HISS predicts that a (100) slab of yttrium iron fluoride (YFeF₆) [C2/m, no. 12] (10.5 Å film) (remark: doubtful: it includes the strain energy of another functional's geometry) has a surface energy of 1.0 J/m².
LDA (VWN) predicts that magnesium nickel bromide (Mg₂NiBr₆) [C2/m, no. 12] has a calculated band gap of 0.6 eV.